First-principles data

| crystal | space group | system | theory | cell volume per atom [Å^3/atom] |
|---|---|---|---|---|
| WTa2B6 | R-3m | - | PET-OMat-S (machine-learned potential) | 9.1 |
| RuCaO4 | I4_1/a | +1% (001) biaxial strain | MACE-MPA-0 (machine-learned potential) | 13.7 |